DFT results

We ran r2SCAN on the (211) surface of PtIn2 in Fm-3m and found that its work function is 4.24 eV. When the (061) face of Fe₅Ir₇ in Cmmm, orthorhombic is calculated with r2SCAN, the work function is 5.11 eV. We ran r2SCAN on the (130) face of HoCoAl₂ in Cmcm, orthorhombic (no spin) and found that its work function is 3.67 eV. We ran r2SCAN on the (10-10) face of Ti₅P₃ in P6₃/mcm, hexagonal and found that its work function is 4.27 eV. We ran r2SCAN on the (310) face of Cu₂HgSe₂S in Cmc2₁, orthorhombic and found that its work function is 5.73 eV. When the (110) face of Tm₆Ni₂Hg in Immm, orthorhombic (no spin) is calculated with r2SCAN, the work function is 3.43 eV. When the (102) face of LaPd₂Sb₂ in P4/nmm, tetragonal is calculated with r2SCAN, the work function is 3.97 eV. We ran r2SCAN on the (011) face of post-perovskite CaIrO₃ and found that its work function is 4.93 eV. When the (112) face of Y₆Ni₂Rh in Immm, orthorhombic (no spin) is calculated with r2SCAN, the work function is 3.11 eV. When the (10-11) face of CaPt₂B in P6₂22, hexagonal is calculated with r2SCAN, the work function is 3.00 eV. We ran r2SCAN on the (103) face of WRu₅Si₄ in P4/mmm, tetragonal and found that its work function is 4.62 eV. We ran r2SCAN on the (112) face of La₂Ni₂Ge in Immm, orthorhombic (no spin) and found that its work function is 2.97 eV. We ran r2SCAN on the (20-1) face of Dy₄Mg₃Co₂ in P2/m, monoclinic and found that its work function is 2.87 eV. When the (101) surface of TaNiB2 in Pnma (no spin) is calculated with r2SCAN, the work function is 4.54 eV. When the (112) face of V₄Mo₃Al in P4/mmm, tetragonal is calculated with r2SCAN, the work function is 4.72 eV. When the (100) face of Y₄SbTe₃ in I4/mmm, tetragonal is calculated with r2SCAN+rVV10, the work function is 3.26 eV.